PBE0-D3(BJ) run on gaseous CH2CHNCH2 finished: nearest-neighbor C-H distance = 1.080 Å, upper end of the C-H bond length range = 1.10 Å, C-C distance = 1.33 Å, nearest-neighbor C-N distance = 1.270 Å, upper end of the C-N bond length range = 1.39 Å
PBE0-D3(BJ) run on gaseous Hdmpd, Hdmpd: 2,4-dimethyl-1,3-pentadiene, dmpd: 2,4-dimethylpentadienyl finished: nearest-neighbor C-H distance = 1.080 Å, upper end of the C-H bond length range = 1.09 Å, shortest C–C bond = 1.330 Å, longest carbon-carbon bond length = 1.50 Å
ωB97X-D3(BJ) run on gaseous CH2BrI⁺, doublet, rearranged, cation of: bromoiodomethane finished: closest C-H distance = 1.084 Å, d(C–Br) = 1.916 Å, d(C–I) = 2.106 Å
PBE0-D3(BJ) run on gaseous CH3C(CH3)NCCH finished: nearest-neighbor C-H distance = 1.060 Å, upper end of the C-H bond length range = 1.09 Å, shortest C–C bond = 1.210 Å, longest carbon-carbon bond length = 1.49 Å, nearest-neighbor C-N distance = 1.280 Å, upper end of the C-N bond length range = 1.33 Å
ωB97X-D3(BJ) run on gaseous Me2SO2⁻, doublet, in loosely held pieces, anion of: dimethyl sulfone (remark: the ion is at best metastable) finished: closest C-H distance = 1.083 Å, closest S-C distance = 1.834 Å, closest S-O distance = 1.497 Å
PBE0-D3(BJ) run on gaseous CH3CH(CH3)NCHCHNH finished: nearest-neighbor C-H distance = 1.090 Å, upper end of the C-H bond length range = 1.10 Å, shortest C–C bond = 1.470 Å, longest carbon-carbon bond length = 1.52 Å, nearest-neighbor C-N distance = 1.260 Å, upper end of the C-N bond length range = 1.45 Å
PBE0-D3(BJ) run on gaseous CH3CH2OH finished: nearest-neighbor C-H distance = 1.090 Å, upper end of the C-H bond length range = 1.10 Å, C-C distance = 1.51 Å, C–O distance = 1.42 Å, O–H distance = 0.96 Å
PBE0-D3(BJ) run on gaseous cyclo[C(CHCH3)CHCHCHCH] finished: nearest-neighbor C-H distance = 1.080 Å, upper end of the C-H bond length range = 1.09 Å, shortest C–C bond = 1.340 Å, longest carbon-carbon bond length = 1.48 Å
PBE0-D3(BJ) run on gaseous Si(CH3)3(OC(CH3)(CHC(CH3)(O))) finished: nearest-neighbor C-H distance = 1.080 Å, upper end of the C-H bond length range = 1.09 Å, shortest C–C bond = 1.350 Å, longest carbon-carbon bond length = 1.51 Å, nearest-neighbor C-O distance = 1.220 Å, upper end of the C-O bond length range = 1.34 Å
ωB97X-D3(BJ) run on gaseous NiPr⁺, doublet, rearranged, cation of: isopropylnitrene finished: closest C-H distance = 1.088 Å, shortest C-C distance = 1.496 Å, closest C-N distance = 1.239 Å
PBE0-D3(BJ) run on gaseous cyclo[CH2CH2CH2CH2CHCH] finished: nearest-neighbor C-H distance = 1.090 Å, upper end of the C-H bond length range = 1.10 Å, shortest C–C bond = 1.330 Å, longest carbon-carbon bond length = 1.52 Å
ωB97X-D3(BJ) run on gaseous NC4H8⁺, singlet, rearranged, cation of: the neutral radical of the pyrrolidino ligand finished: closest C-H distance = 1.096 Å, shortest C-C distance = 1.485 Å, closest C-N distance = 1.279 Å
PBE0-D3(BJ) run on gaseous Si(CH3)3(N(CH3)2) finished: nearest-neighbor C-H distance = 1.090 Å, upper end of the C-H bond length range = 1.10 Å, C–N distance = 1.44 Å, Si–N distance = 1.74 Å, nearest-neighbor Si-C distance = 1.870 Å, upper end of the Si-C bond length range = 1.88 Å
ωB97X-D3(BJ) run on gaseous NEt2⁺, singlet, rearranged, cation of: diethylaminyl radical finished: closest C-H distance = 1.098 Å, shortest C-C distance = 1.478 Å, closest C-N distance = 1.279 Å
PBE0-D3(BJ) run on gaseous cyclo[C(CH(CH3)2)CH2CH2C(CH3)CHCH] finished: nearest-neighbor C-H distance = 1.080 Å, upper end of the C-H bond length range = 1.10 Å, shortest C–C bond = 1.340 Å, longest carbon-carbon bond length = 1.53 Å
PBE0-D3(BJ) run on gaseous cyclo[C(CH2CH3)(SiI3)CHCHCHCH] finished: nearest-neighbor C-H distance = 1.080 Å, upper end of the C-H bond length range = 1.09 Å, shortest C–C bond = 1.350 Å, longest carbon-carbon bond length = 1.53 Å, Si–C distance = 1.92 Å, nearest-neighbor Si-I distance = 2.430 Å